DFT results

beta-Si<sub>3</sub>N<sub>4</sub> [P6<sub>3</sub>/m, no. 176], Zr-on-Si substitution, charge -1, spin 1/2, about Cs symmetry, nucleus: Zr with 5 N at 2.02 to 2.70 Å, part of the defect and with the most spin / DFT-HSE06 (remark: hardly checked against measurements for such a metal; the orbital term is left out, and may be large; the isotropic part lacks core polarization) / ⁹¹Zr dipolar hyperfine term T (A∥ = a<sub>iso</sub> + 2T): -18.5 MHz
the gas-phase reaction SiCl3(O2CH) → SiCl3 + O2CH / PBE0-D3(BJ) / shortest Si-O distance to the leaving group in the reactant geometry: 1.656 Å / longest silicon-oxygen distance to the departing ligand in the reactant: 2.982 Å / total Wiberg-Mayer bond order to the leaving ligand: 0.71 / relaxed force constant (1/compliance constant) of the scissile bond: 396 N/m / net charge on the dissociating ligand in the undissociated reactant from Bader analysis: -0.82 e / D<sub>e</sub> (frozen fragment geometries): 487 kJ mol⁻¹
α-quartz SiO2 [P3221], Al on Si's site next to B on Si's site, charge -1, C1 symmetry / HSE06 at r²SCAN's lattice / interatomic distance d_B–O from the defect B, averaged over 3 adjacent O atoms: 1.434 Å
bare Ru(0001) versus β-Si3N4(0001) with 6.0 OH and 6.0 NH per nm², initial uptake of bis(ethylcyclopentadienyl)ruthenium with no inhibitor, precursor at 10 Pa / transition-state theory on r²SCAN+rVV10 (no better than guessing on published processes) (remark: this method missed its lab check on sticking probabilities; first steps on ideal surfaces, not a film's selectivity; the slab has a lower form; this approach missed its lab check on selectivity; uptake on Ru(0001) may be too high) / log10 of the uptake rate ratio, Ru(0001) versus hydroxyl-terminated Si<sub>3</sub>N<sub>4</sub>, 150 °C: 23.1 / log10 of the uptake rate ratio, Ru(0001) versus hydroxyl-terminated Si<sub>3</sub>N<sub>4</sub>, 250 °C: 18.5 / log10 of the uptake rate ratio, Ru(0001) versus hydroxyl-terminated Si<sub>3</sub>N<sub>4</sub>, 350 °C: 15.3
bare Mo(110) slab, C atom (bonded to 2 H and 2 C) of intact adsorbed butanal, areal coverage of 0.89 per square nanometer / RPBE ΔSCF on r²SCAN+rVV10 geometries (remark: not checked against measurements) / core-level C 1s binding-energy shift (relative to C bonded to 2 H and 2 C in gaseous butanal, 1.52 and 1.52 Å from its heavy neighbours, after adding the adsorbate-free surface's work function): -1.30 eV
Re_Mo with an adjacent Se vacancy in freestanding single-layer 2H-MoSe<sub>2</sub> / r²SCAN+rVV10 + spin-orbit coupling (remark: such values missed their lab check) / charge-state transition level (+1/0) referenced to the VBM: 0.26 eV / charge-state transition level (+1/0) under the CBM: 1.20 eV / defect level ε(+1/0) with respect to the vacuum level: -5.22 eV / charge-state transition level (0/-1) referenced to the VBM: 1.27 eV / charge-state transition level (0/-1) under the CBM: 0.19 eV / defect level ε(0/-1) with respect to the vacuum level: -4.21 eV
substitutional nitrogen impurity (N_O) in amorphous In-Ga-Zn-O of composition In:Ga:Zn = 2:3:1, fourfold O site in the pristine host with Ga at 1.98 Å and In at 2.14, 2.20 and 2.28 Å, E<sub>F</sub> = E<sub>C</sub>, ½N<sub>2</sub> and ½O<sub>2</sub> as references / DD-PBE0 (remark: a learned potential made the glass; not checked against measurements, and a related check on crystals missed; one site in one model) / ΔE<sub>f</sub> (charge +1): 5.69 eV / ΔE<sub>f</sub> (charge -1): 3.18 eV
dissociative ionization of gaseous Ir(CO)(PF<sub>3</sub>) by electron impact to give Ir(PF<sub>3</sub>) + CO⁺ + 2 e⁻ / PBE0-D3(BJ)//ωB97X-D3(BJ) (remark: not checked against measurements) / thermodynamic energy threshold E<sub>thr</sub> at 0 K: 16.15 eV
Ti<sub>5</sub>Si<sub>3</sub> [P6<sub>3</sub>/mcm, no. 193], Pt-on-Ti substitution, lowest-energy inequivalent site / DFT-r2SCAN (remark: not checked against measurements; a lower electronic state may exist) / solution energy of Pt relative to bulk Pt and bulk Ti: 0.42 eV
one S-for-Si substitution 1.5 Å deep in IrSi(011) with Si termination, lattice parameters b < a < c, S moves off the lattice site on relaxation / r²SCAN+rVV10 on rescaled rev-vdW-DF2 geometries (remark: the same calculation in rev-vdW-DF2 missed its lab check on pure metals; reference state: a whole plane shifted sideways, so it may depend on the slab's size) / segregation energy ΔE<sub>seg</sub> referenced to a like site 4.5 Å beneath the surface (negative values favour this site): -0.34 eV
gaseous Hf(MeCp)2Me(OMe)⁺, doublet, cation of: methoxo(methyl)bis(methylcyclopentadienyl)hafnium / ωB97X-D3(BJ) / lowest Hirshfeld spin population on one methylcyclopentadienyl ligand: 0.01 / highest Hirshfeld spin population on one methylcyclopentadienyl ligand: 0.02 / integrated Hirshfeld spin density on the methyl group: 0.80 / OCH3 group spin population (Hirshfeld): 0.01
Si [Fd-3m, no. 227], interstitial titanium atom at the Frank partial dislocation bounding an extrinsic stacking fault, Burgers vector 1/3⟨111⟩, line along ⟨110⟩, fault plane (111), core structure: 5/7 ring, with every atom fourfold, one defect per 15.4 Å of line / dielectric-dependent r²SCAN hybrid on r²SCAN geometries (remark: the same calculation in r2SCAN missed its lab check) / defect–dislocation interaction energy at defect charge q = +1, with attraction counted as positive: 0.57 eV
c-In<sub>2</sub>O<sub>3</sub>, vacancy-mediated C diffusion on the O sublattice, path: the lowest for long-range travel, charge 0 / DFT-r2SCAN (remark: depends on the cell's size; a rival form or path lies close; not checked against measurements) / activation energy for migration under hydrostatic strain, volume change -1.5%: 2.034 eV / activation energy for migration under hydrostatic strain, volume change +1.5%: 1.981 eV / E<sub>m</sub> at -2% biaxial (001) in-plane strain, most favourable orientation: 1.885 eV / E<sub>m</sub> at +2% biaxial (001) in-plane strain, most favourable orientation: 1.730 eV / activation energy for migration in the most favorable orientation, uniaxially stressed along [110] to -1% strain: 1.965 eV / activation energy for migration in the most favorable orientation, uniaxially stressed along [110] to +1% strain: 1.948 eV
hydrolytic cleavage of the silicon–carbon bond in Si(OH)<sub>3</sub>-CH<sub>2</sub>SiH<sub>3</sub> (a molecular model for SiC or SiCO) by H<sub>3</sub>O⁺ in aqueous acid, dissociative reaction path, 1 M etchant, 3 added explicit waters / PBE0-D3(BJ)/SMD//B3LYP-D4 (remark: this method missed its lab check; no saddle was found, so a constrained structure stands in for it; probably too high, as the hydronium must stay beside the bond) / Gibbs energy change from the isolated reactants to the fourth transition state (silicon–oxygen bond formation) at 25 °C: 124.1 kJ mol⁻¹
reaction Ni(EtCp)2* + H* → Ni(EtCp)* + EtCpH* on Ni/Si-terminated NiSi(111), EtCpH: 1-ethylcyclopentadiene / harmonic transition-state theory on rev-vdW-DF2 (remark: this method missed its lab check on barriers; the path may rise further; only an estimate, as no saddle converged) / log10 of the forward rate constant in s⁻¹ at 200 °C, per site at unit coverages: -6.5 / log10 of the forward rate constant in s⁻¹ at 300 °C, per site at unit coverages: -3.1 / log10 of the forward rate constant in s⁻¹ at 400 °C, per site at unit coverages: -0.6 / log10 of the reverse rate constant in s⁻¹ at 300 °C, per site at unit coverages: -22.0
the gas-phase dissociative electron attachment e⁻ + SiHFClI → SiHFI⁻ + Cl / r²SCAN-D4//ωB97X-D3(BJ) (remark: not checked against measurements) / thermodynamic energy threshold E<sub>thr</sub> at 0 K: 2.45 eV